TlInSeCl6 in I-4 was studied in r²SCAN, where its electron band mass equals 0.56 m0. Within PBEsol, B20 PdAl (-1% isotropic strain within the (001) plane) (remark: without LO-TO splitting) is found to have an ω_max(Γ) of 355 1/cm.